Computed values

At the r2SCAN+rVV10 level, the reaction N (adatom) + As (top layer) → N (top layer) + As (adatom) (incorporation of an adatom) on clean Si(001)-(2×1) surface with As as the topmost atomic layer (2.36 nm² cell) (remark: not checked against measurements) shows an energy change on incorporation (negative if favorable) of -1.09 eV. According to rev-vdW-DF2//r2SCAN+rVV10, the reaction Pb (adatom) + Si (top layer) → Pb (top layer) + Si (adatom) (incorporation of an adatom) on clean Si(001)-2×1 at an in-plane strain of +3.0% (2.51 nm² cell) (remark: not checked against measurements) has an energy change on incorporation (negative if favorable) of 0.36 eV. At the rev-vdW-DF2//r2SCAN+rVV10 level, the reaction Pb (adatom) + As (top layer) → Pb (top layer) + As (adatom) (incorporation of an adatom) on clean Si(001)-(2×1) surface with As as the topmost atomic layer (2.36 nm² cell) (remark: not checked against measurements) shows an energy change on incorporation (negative if favorable) of 1.11 eV.